Computed values

Task: estimate the transition-state theory on r2SCAN+rVV10 result for the reaction O-H* + Hf(NMe2)4 → O-Hf(NMe2)3* + HNMe2 (Hf(NMe2)4 = tetrakis(dimethylamido)hafnium) at a full inhibitor layer of butyltrihydroxysilane (bound by Si(nBu)(OH)3 + H* → SiC4H11O2* + H2O; 2.8 per nm²), less one molecule per cell, on a-SiO2 slab with 4.1 surface OH per nm² (10 Pa gas pressure, 1.45 nm² cell) (remark: not checked against measurements; one patch of a glass that a learned potential made; the slab has a lower form; with estimated vibrations).
Answer: Ea,des of the gaseous product at 250 °C (Arrhenius) 0.67 eV, log10 of the product desorption prefactor in s⁻¹ (250 °C) 16.8 and lg(k_des/s⁻¹) for gaseous product desorption, T = 250 °C 10.4

Task: estimate the transition-state theory on optB88-vdW//r2SCAN+rVV10 result for the reaction O-H* + Mo(MeCp)(CO)2(NO) → O-Mo(CO)2(NO)* + MeCpH (Mo(MeCp)(CO)2(NO) = dicarbonyl(methylcyclopentadienyl)(nitrosyl)molybdenum) on hydroxylated monoclinic ZrO2(-111) with 4.5 bridging OH nm⁻² (10 Pa gas pressure, 1.33 nm² cell) (remark: not checked against measurements; with estimated vibrations).
Answer: Ea,des of the gaseous product at 250 °C (Arrhenius) 0.50 eV and lg(k_des/s⁻¹) for gaseous product desorption, T = 250 °C 12.5

Task: estimate the transition-state theory on r2SCAN+rVV10 result for the reaction O-H* + HfCl4 → O-HfCl3* + HCl at a full inhibitor layer of hexanethiol (bound by HexSH + OH* → C6H13S* + H2O; 4.2 per nm²), less one molecule per cell, on a-HfO2 slab with 6.7 surface OH per nm² (10 Pa gas pressure, 1.19 nm² cell) (remark: not checked against measurements; one patch of a glass that a learned potential made; the separated products may be too high; with estimated vibrations).
Answer: Ea,des of the gaseous product at 250 °C (Arrhenius) 0.23 eV, log10 of the product desorption prefactor in s⁻¹ (250 °C) 14.2 and lg(k_des/s⁻¹) for gaseous product desorption, T = 250 °C 12.1

Task: estimate the transition-state theory on rev-vdW-DF2//r2SCAN+rVV10 result for the reaction N-H* + HfI4 → N-HfI3* + HI on amorphous Si3N4 film surface with NH2 and NH site densities of 4.3 and 4.3 nm⁻², respectively (10 Pa gas pressure, 1.16 nm² cell) (remark: not checked against measurements; its edge-sharing tetrahedra may be unusually reactive; one patch of a glass that a learned potential made; other bonds change too; the adsorbed by-product has given its proton to another atom; the slab has a lower form).
Answer: Ea,des of the gaseous product at 250 °C (Arrhenius) 0.74 eV and lg(k_des/s⁻¹) for gaseous product desorption, T = 250 °C 8.7